DFT results

Q: What does r2SCAN+rVV10 give for β-Ga₂O₃(010) prehydroxylated to 5.8 terminal and 5.8 bridging OH per nm² and then modified by exchanging 8.7 OH per nm² for F (simulation cell with a 1.37 nm² cross-section parallel to the surface) (remark: a rebuilt layer, which a real surface needn't reach)?
A: The energy of the highest occupied electronic state in the slab's upper half, with the vacuum level at zero is -8.63 eV and the E_LUMO − E_vac for the upper half of the slab is -5.09 eV.

Task: estimate the RPBE + a wind-force scattering model result for the jump of one host Al atom into a neighboring Al vacancy in Al₂La [Fd3̄m, cubic] (migration path of 2.88 Å, initial-to-final site vector (0, 0.25, 0.25) in crystal coordinates) (remark: the same calculation in r2SCAN missed its lab check; may not be converged; its sign is often wrong in transition metals).
Answer: electron-wind coefficient K = Z*_wind ρ for current along the jump (negative for a push along the electron flow) -112 μΩ-cm

Task: estimate the binary-encounter-Bethe (BEB) theory on Hartree-Fock orbitals with an ωB97M-V threshold result for gaseous SiH(NH2)2 (name: diamidohydridosilicon) (remark: not checked against measurements).
Answer: maximum total electron-impact ionization cross section 8.86 Å² and E(σ_max) for electron-impact ionization 70 eV

Q: What does RPBE//r2SCAN+rVV10 give for the reaction H* + H* → H2(g) (recombinative desorption) with one atom from each of two neighbouring top atoms that aren't dimerised (GeH-H and GeH-H) on hydrogen-covered germanium (001)-2×1 surface with its in-plane lattice parameter changed by +1.5% (cell cross-section 2.64 nm² parallel to the surface) (remark: not checked against measurements)?
A: The ΔE to the non-interacting products (reaction energy) is -0.27 eV, the energy of reaction to the adsorbed products (desorption not included) is -0.28 eV and the energy of desorption of the gaseous product is 0.01 eV.